Simulation summary

Within r²SCAN, layered hexagonal AlN alloyed with Ca and Ti (8.33% and 8.33% of the cation sublattice, respectively), flat layers imposed (epitaxially strained to the (0001) plane of the wurtzite phase at 0% biaxial strain, single Al40Ca4Ti4N48 SQS) (remark: not checked against measurements) is found to have an energy referenced to the wurtzite film of 373.1 meV per formula unit.
Within HSE06 on r2SCAN+rVV10 geometries, layered hexagonal GaN alloyed with Mg and Ti (16.7% and 16.7% of the cation sublattice, respectively), flat layers imposed (epitaxially strained to the (0001) plane of the wurtzite phase at -2% biaxial strain, single Ga32Mg8Ti8N48 SQS) (remark: not checked against measurements) is found to have an energy referenced to the wurtzite film of 497.8 meV per formula unit.
Within r2SCAN+rVV10, layered hexagonal AlN alloyed with Zn and Ti (8.33% and 8.33% of the cation sublattice, respectively), flat layers imposed (epitaxially strained to the (0001) plane of the wurtzite phase at 0% biaxial strain, single Al40Zn4Ti4N48 SQS) (remark: not checked against measurements) is found to have an energy referenced to the wurtzite film of 355.3 meV per formula unit.
layered hexagonal GaN alloyed with Mg and Si (16.7% and 16.7% of the cation sublattice, respectively), flat layers imposed (epitaxially strained to the (0001) plane of the wurtzite phase at +2% biaxial strain, single Ga32Mg8Si8N48 SQS) was studied in LDA (remark: not checked against measurements), where its energy referenced to the wurtzite film equals 417.8 meV per formula unit.
Within LDA, layered hexagonal (held flat) AlN with Mg on 16.7% of the cation sites and Zr on 16.7% of the cation sites (clamped to the wurtzite phase's (0001) plane at +3% biaxial strain, one quasi-random Al32Mg8Zr8N48 cell) (remark: not checked against measurements) is found to have an energy referenced to the wurtzite film of 56.3 meV per formula unit.
Within LDA, layered hexagonal (held flat) GaN with Lu on 33.3% of the cation sites (clamped to the wurtzite phase's (0001) plane at +1% biaxial strain, one quasi-random Ga32Lu16N48 cell) (remark: not checked against measurements) is found to have an energy referenced to the wurtzite film of 286.5 meV per formula unit.
layered hexagonal Al0.75Sc0.25N with Zr donors on 6.25% of the cation sublattice and compensating metal-site vacancies on 2.08% of it, flat layers imposed (epitaxially strained to the (0001) plane of the wurtzite phase at +2% biaxial strain, single Al32Sc12Zr3N48 SQS) was studied in r2SCAN+rVV10 (remark: not checked against measurements), where its energy referenced to the wurtzite film equals 102.5 meV per formula unit.
layered hexagonal GaN alloyed with Mg and Zr (16.7% and 16.7% of the cation sublattice, respectively), flat layers imposed (epitaxially strained to the (0001) plane of the wurtzite phase at 0% biaxial strain, single Ga32Mg8Zr8N48 SQS) was studied in HSE06 on r2SCAN+rVV10 geometries (remark: not checked against measurements), where its energy referenced to the wurtzite film equals 336.8 meV per formula unit.
Within LDA, Al0.75Sc0.25N in the layered hexagonal phase constrained flat, with anion-site O at 6.25% and compensating cation vacancies at 2.08% of cation sites (epitaxially strained to the (0001) plane of the wurtzite phase at -3% biaxial strain, single Al35Sc12N45O3 SQS) (remark: not checked against measurements) is found to have an energy referenced to the wurtzite film of 469.6 meV per formula unit.
layered hexagonal AlN alloyed with Mg and Ti (16.7% and 16.7% of the cation sublattice, respectively), flat layers imposed (epitaxially strained to the (0001) plane of the wurtzite phase at +2% biaxial strain, single Al32Mg8Ti8N48 SQS) was studied in GGA-PBEsol (remark: not checked against measurements), where its energy referenced to the wurtzite film equals 96.2 meV per formula unit.
Within GGA-PBEsol, layered hexagonal AlN alloyed with Ca and Hf (16.7% and 16.7% of the cation sublattice, respectively), flat layers imposed (epitaxially strained to the (0001) plane of the wurtzite phase at 0% biaxial strain, single Al32Ca8Hf8N48 SQS) (remark: not checked against measurements) is found to have an energy referenced to the wurtzite film of 272.9 meV per formula unit.
Within HSE06 on r2SCAN+rVV10 geometries, layered hexagonal GaN alloyed with Mg and Ti (8.33% and 8.33% of the cation sublattice, respectively), flat layers imposed (epitaxially strained to the (0001) plane of the wurtzite phase at -2% biaxial strain, single Ga40Mg4Ti4N48 SQS) (remark: not checked against measurements) is found to have an energy referenced to the wurtzite film of 571.7 meV per formula unit.